First-principles data

PBEsol run on perovskite NiCaH3, Sr_Ca center, 1 in every 8 substituted (remark: doubtful) finished: DOS near EF (about ±0.4 eV) = 0.198 states/eV per atom
PBE run on orthorhombic CoVZr2H6 (space group Amm2), Mo_Zr center (site 2 of 2), 1 in every 6 substituted finished: DOS near EF (about ±0.4 eV) = 0.435 states/eV per atom, spin polarization near the Fermi level = -7.13 %, total spin moment per cell = 1.676 Bohr magnetons, maximum local spin moment = 0.690 Bohr magnetons